DFT results

According to rev-vdW-DF2, PF3 adsorbed on Ru/Si-terminated CsCl-type RuSi(110) (remark: this method missed its lab check) has an adsorption energy (negative if bound) of -1.55 eV and a formation energy (against HF(g), PH3(g) and H2(g)) of -2.96 eV.
At the LDA level, layered hexagonal (held flat) GaN with Y on 16.7% of the cation sites (clamped to the wurtzite phase's (0001) plane at 0% biaxial strain, one quasi-random Ga40Y8N48 cell) (remark: not checked against measurements) shows a lattice constant a of 3.257 Å and a lattice constant c of 5.064 Å.